r2SCAN+U gives F₆LiNiRb₂ (space group I4/mmm) a first-neighbor distance r(Ni–F) of 1.83 Å, a first-neighbor distance r(Li–F) of 1.93 Å and a first-neighbor distance r(Rb–F) of 2.87 Å. DFT-r2SCAN predicts that Ag₂Nb₄O₁₁ (space group R3̄c) has a first-neighbor distance r(Nb–O) of 1.97 Å and a first-neighbor distance r(Ag–O) of 2.54 Å. r2SCAN+rVV10 predicts that C₁₆H₁₄Cr₂O₄Se (space group C2/c) has a first-neighbor distance r(H–C) of 1.08 Å, a first-neighbor distance r(C–O) of 1.16 Å, a nearest-neighbour C–C distance of 1.42 Å, a first-neighbor distance r(Cr–C) of 1.82 Å and a first-neighbor distance r(Cr–Se) of 2.18 Å. DFT-r2SCAN predicts that CrNb₆Ru (space group I4/mmm) has a first-neighbor distance r(Nb–Cr) of 2.74 Å, a first-neighbor distance r(Nb–Ru) of 2.74 Å and a nearest-neighbour Nb–Nb distance of 2.80 Å. r2SCAN+U gives AgMn(PO4)2 (space group C2/m) a first-neighbor distance r(P–O) of 1.51 Å, a first-neighbor distance r(Mn–O) of 1.85 Å and a first-neighbor distance r(Ag–O) of 2.07 Å. DFT-r2SCAN predicts that Zr4TiFe5 (space group P4/mmm) has a first-neighbor distance r(Ti–Fe) of 2.66 Å and a first-neighbor distance r(Zr–Fe) of 2.76 Å. DFT-r2SCAN gives AlGa₆Mg₂ (space group Amm2) a nearest-neighbour Ga–Ga distance of 2.62 Å, a first-neighbor distance r(Ga–Al) of 2.75 Å and a first-neighbor distance r(Mg–Ga) of 2.80 Å. DFT-r2SCAN gives HfIn₂Sc₉ (space group P4/mmm) a nearest-neighbour Sc–Sc distance of 3.17 Å, a first-neighbor distance r(Sc–In) of 3.20 Å and a first-neighbor distance r(Sc–Hf) of 3.21 Å. DFT-r2SCAN gives CuTaTi₂ (space group P4/mmm) a first-neighbor distance r(Ti–Cu) of 2.69 Å and a nearest-neighbour Ta–Ta distance of 2.89 Å. DFT-r2SCAN predicts that CoGe₂Y (space group Cmcm) has a first-neighbor distance r(Co–Ge) of 2.24 Å and a first-neighbor distance r(Y–Ge) of 3.09 Å. DFT-r2SCAN predicts that As₃HfNa₅ (space group P2₁/c) has a first-neighbor distance r(Hf–As) of 2.56 Å and a first-neighbor distance r(Na–As) of 2.93 Å. DFT-r2SCAN predicts that CoHfZn (space group Cmcm) has a first-neighbor distance r(Co–Zn) of 2.51 Å and a first-neighbor distance r(Hf–Co) of 2.64 Å. r2SCAN+rVV10 predicts that CeRb₂ScSe₄ (space group P2/m) has a first-neighbor distance r(Sc–Se) of 2.76 Å, a first-neighbor distance r(Ce–Se) of 2.95 Å and a first-neighbor distance r(Rb–Se) of 3.34 Å. DFT-r2SCAN gives BFe₁₄Y₂ (space group P4₂/mnm) a first-neighbor distance r(Fe–B) of 2.07 Å, a nearest-neighbour Fe–Fe distance of 2.37 Å, a first-neighbor distance r(Y–B) of 2.88 Å and a first-neighbor distance r(Y–Fe) of 3.01 Å. DFT-r2SCAN predicts that Al₂CaPd₂ (space group I4/mmm) has a first-neighbor distance r(Pd–Al) of 2.51 Å and a first-neighbor distance r(Ca–Pd) of 3.20 Å. DFT-r2SCAN predicts that CaCe₂Pb₃Pt₂Rh (space group Amm2) has a first-neighbor distance r(Rh–Pb) of 2.83 Å, a first-neighbor distance r(Pt–Pb) of 2.94 Å, a first-neighbor distance r(Ce–Pt) of 3.04 Å and a first-neighbor distance r(Ca–Pt) of 3.18 Å. DFT-r2SCAN predicts that MgRhRuV (space group F4̄3m) has a first-neighbor distance r(Mg–Rh) of 2.62 Å and a first-neighbor distance r(V–Ru) of 2.62 Å. r2SCAN+rVV10 gives InPS₄ (space group C222₁) a first-neighbor distance r(P–S) of 2.04 Å and a first-neighbor distance r(In–S) of 2.46 Å. DFT-r2SCAN gives F₅K₂Pd (space group P4/mmm) a first-neighbor distance r(Pd–F) of 1.96 Å and a first-neighbor distance r(K–F) of 2.91 Å. r2SCAN+U gives AsCuMnO₆ (space group P3̄1c) a first-neighbor distance r(As–O) of 1.83 Å, a first-neighbor distance r(Mn–O) of 1.87 Å and a first-neighbor distance r(Cu–O) of 2.05 Å. DFT-r2SCAN predicts that MnRu₅Ti₄ (space group P4/mmm) has a first-neighbor distance r(Ti–Ru) of 2.59 Å and a first-neighbor distance r(Mn–Ru) of 2.67 Å. DFT-r2SCAN gives Mn₁₁Si₅ (space group Pm3̄m) a first-neighbor distance r(Mn–Si) of 2.40 Å and a nearest-neighbour Mn–Mn distance of 2.45 Å. r2SCAN+rVV10 gives CsLiO (space group Cmce) a first-neighbor distance r(Li–O) of 1.91 Å and a first-neighbor distance r(Cs–O) of 2.98 Å. r2SCAN+rVV10 predicts that nitrochlorobenzene (C₆H₄O₂NCl) (space group P1̄) has a first-neighbor distance r(H–O) of 1.05 Å, a first-neighbor distance r(C–H) of 1.08 Å, a first-neighbor distance r(C–O) of 1.22 Å, a first-neighbor distance r(C–N) of 1.33 Å, a nearest-neighbour C–C distance of 1.38 Å and a first-neighbor distance r(C–Cl) of 1.72 Å.